Q: What does r2SCAN with HSE06 band edges give for Ir3Hf/a-HfSiO4 (remark: a learned potential made the glass; doubtful)?
A: The barrier height ΦBp is 4.37 eV.

Task: estimate the r2SCAN result for PbGa2O4 (Ama2).
Answer: modulus of rigidity 34 GPa and modulus of elasticity 87 GPa

Task: estimate the r2SCAN+rVV10 with HSE06 band edges result for a tetragonal BaSrTi2O6(100) [perovskite (110)]/monoclinic La2Si2O7(011) stack.
Answer: barrier height for holes going from the film to the substrate 0.00748 eV and barrier height for electrons going from the substrate to the film -3.64 eV

Task: estimate the r2SCAN+rVV10 result for cubic Mg2Sn(111) deposited on orthorhombic SrHfO3(010).
Answer: work of separation per unit area 1.25 J/m², closest atomic contact across the interface 2.06 Å and interface dipole 1.41 eV

Task: estimate the r2SCAN+rVV10 result for monoclinic MoO2(10-1) deposited on cubic InAs(110) (remark: this method failed a lab check: work of separation).
Answer: work of separation per unit area 0.731 J/m²

Task: estimate the r2SCAN+rVV10 with HSE06 band edges result for the 2D heterostructure GaTe/ZrS3 (remark: this method failed a lab check: barrier for holes).
Answer: barrier height for holes going from the bottom layer to the top layer -0.910 eV

Task: estimate the HSE06 result for ilmenite-type CuVO3 (R-3).
Answer: theoretical band gap 1.45 eV

Q: What does r2SCAN+rVV10 give for cubic TaC(100) deposited on monoclinic As2S3(010) (remark: this method failed a lab check: work of separation)?
A: The work of separation per unit area is 0.805 J/m².

Task: estimate the r2SCAN+rVV10 with HSE06 band edges result for P4/mmm MnPt(110) on Ibam Ba2ZnSb2(011) (remark: this method failed a lab check: a barrier's change between two metals on one substrate).
Answer: barrier height ΦBn 0.0978 eV and barrier height ΦBp 0.517 eV

Task: estimate the r2SCAN+rVV10 result for fcc Th(111) deposited on trigonal BaMg2Sb2(0001) (remark: this method failed a lab check: work of separation).
Answer: work of separation per unit area 1.16 J/m²

Task: estimate the r2SCAN+rVV10 with HSE06 band edges result for cubic CaS(100) contacted by bcc Ta(100), coincidence cell 2 (remark: this method failed a lab check: a barrier's change between two metals on one substrate).
Answer: barrier height ΦBn 0.263 eV and barrier height ΦBp 3.13 eV

Q: What does r2SCAN+rVV10 with HSE06 band edges give for the 2D heterostructure phosphorene/HfS3?
A: The barrier height for electrons going from the bottom layer to the top layer is 0.813 eV.